Simulation summary

rutile GeO₂ (space group P4₂/mnm), Pd_Ge center, charge -1, spin 1/2, about C2h symmetry, nucleus: Ge with 6 O at 1.87 to 1.92 Å, 3.42 Å from the atom with the most spin, mean of 2 alike; PBEsol on HSE06 geometries; ⁷³Ge quadrupolar coupling constant: 12.2 MHz; spin-up minus spin-down electron count in the atom's Voronoi cell: 0.001 electrons